First-principles data

Within PET-OMat-S (machine-learned potential), Ti3Sn (#221) (ε_biax = -0.8% in the (001) plane) is found to have a wavenumber of the lowest-lying optical phonon at the Brillouin zone centre (negative if imaginary) of 139.9 cm-1. Within DFT-HSE06, Mg4GaSn (#123) is found to have a theoretical E_gap of 0.00 eV. Within PET-OMAD-S (machine-learned potential), Cu2HgSiSe4 (#121) is found to have a mean atomic volume of 22.0 A^3/atom. Ba2Mg2As2O (#139) was studied in DFT-PBEsol, where its G_Hill equals 31.61 GPa, its Hill-averaged Young's modulus equals 76.75 GPa, its elastic constant C11 equals 96.92 GPa, its elastic constant C12 equals 43.70 GPa and its elastic constant C13 equals 17.61 GPa. Within PET-OMat-S (machine-learned potential), Hf2TiN (#71) is found to have a G_Hill of 69.70 GPa, a Hill-averaged Young's modulus of 179.6 GPa, a Poisson's ratio (Hill) of 0.288, a polycrystalline longitudinal sound velocity of 4.692 km s⁻¹, an aggregate shear-wave velocity V_S of 2.560 km s⁻¹ and a Debye temperature from elastic constants of 334.9 K. Mg4TeSe3 (#221) was studied in DFT-r2SCAN, where its average κ_L at 300 K equals 3.471 W/m-K and its average κ_L at 300 K (isotopically pure) equals 3.505 W/m-K. Within HISS, HfTiS3Se (Cm) is found to have a theoretical direct gap E_g,dir of 1.288 eV. Within DFT-PBEsol, La3P2S (#71) is found to have a N(E) within ~0.2 eV of E_F of 0.291 states/eV per atom, a G_Hill of 47.28 GPa, a Hill-averaged Young's modulus of 119.1 GPa, a Poisson's ratio (Hill) of 0.259, a polycrystalline longitudinal sound velocity of 5.171 km s⁻¹ and an aggregate shear-wave velocity V_S of 2.948 km s⁻¹.